Simulation summary

crystal	functional	remark	closest Zr contact distance at the base of the step [Å]	magnitude of the Hirshfeld spin moment at the step's foot [μ_B]
single tungsten adatom at the B-type step edge, with its triangular microfacet, on zirconium (0001)	GGA-PBEsol	the adatom is metastable, as it's lower once it enters or rearranges the surface	2.54	0.00